crystal; symmetry; case; method; remark; result
Ag4S6SeTe; P1, triclinic; -; PET-MAD-S 1.6 (machine-learned potential); -; E_form -0.1 eV/atom
ordered In0.25Al0.75Sb(11-20); R3m, rhombohedral; 4.4 Å thick; DFT-LDA; -; CBM depth below vacuum 3.7 eV
AgCuHgS4Si; Pc, monoclinic; -; r2SCANh; doubtful: it includes the strain energy of another functional's geometry; enthalpy of mixing ΔH_mix from the Pmn21 end members Cu2HgSiS4 and Ag2HgSiS4 3.506 meV atom⁻¹
Ba3PoSe2(10-10); P-3m1, trigonal; 16.4 Å thick; r2SCAN+D3(BJ)-ATM; -; valence band maximum below the vacuum level 4.0 eV
Ca6OSn2; P-3m1, trigonal; neutral helium interstitial, 27-atom supercell, referenced to the pure elements; PET-OMAD-S (machine-learned potential); -; defect formation enthalpy ΔH_f 1.7 eV
Al6IrSi2; P31m, trigonal; neutral iridium on the aluminum site (4-fold site), 27-atom supercell, referenced to the pure elements; r2SCAN meta-GGA; -; defect formation enthalpy ΔH_f -0.7 eV
AuPd6Pt; P4/mmm, tetragonal; iridium on the platinum site, 1/4 substitution; HSE06 hybrid DFT; doubtful: it includes the strain energy of another functional's geometry; substitution energy E_sub 0.4 eV
Cd3STe3Zn; R3m, rhombohedral; -; r2SCAN meta-GGA; -; "reciprocal of the direction-averaged inverse hole effective mass 0.255 m_e; enthalpy of mixing ΔH_mix from the P-43m end members Cd4STe3 and Zn4STe3 7.576 meV atom⁻¹"
MoRu12V3; Imm2, orthorhombic; -; DFT (PBEsol); -; bulk modulus K 307 GPa
rhombohedral GaLaO3; -; tellurium on the gallium site, 1/6 substitution; DFT (PBEsol); -; "M_tot per cell 0.921 μ_B; largest atomic spin magnetic moment 0.262 μ_B"
L12 In3Yb(111); -; 10.5 Å thick; r2SCAN meta-GGA; -; distance between the top and bottom atomic planes of the slab 8.195 angstrom
ScAgZn2; F-43m; (110) surface, 11.3 Å film; HSE06 hybrid DFT; -; computed E_g 0.0 eV